Calculated properties

AlAuTe₂ (space group I4̄2d) / SOGGA (remark: doubtful: the gap is so narrow that the bands may be inverted) / hole mass (harmonic mean over directions): 0.083 m_e
A-type lanthanum sesquioxide, [11̄00] axis strained uniaxially by +0.75% / r²SCAN / lowest optical phonon at the zone centre (negative if imaginary): 101.9 cm⁻¹ / mean electronic relative permittivity: 4.452 / long-wavelength refractive index (mean over directions): 2.110 [measured: unstrained La2O3 (P-3m1): electronic permittivity 4 (refractive index squared), refractive index 2.03 (at 589 nm)]
Al₂PtRh (space group Cmmm) / r²SCAN / formation energy: -1.1 eV per atom
MoTiS₄ (space group R3m), uniaxially strained by -2.4% along [11̄00], zero transverse strain / GFN1-xTB (tight binding) (remark: doubtful: it relaxed to a cell whose proportions differ from the given one's by over 8%) / calculated band gap: 0.1 eV
AlRbBr₆ (space group P1) / r²SCAN / formation energy: -1.3 eV per atom
MoHfGe₄ (space group C2/m), using the NbMoGe₄ cell parameters / PET-OMat-S (machine-learned potential) / lowest optical phonon at the zone centre (negative if imaginary): 125.7 cm⁻¹
Nb₅Hf (space group C2/m) / PET-MAD-S 1.6 (machine-learned potential) / bulk modulus: 118 GPa
InPt₂TiSr (space group I4̄m2) / vdW-DF3-opt1 / formation energy: -0.7 eV per atom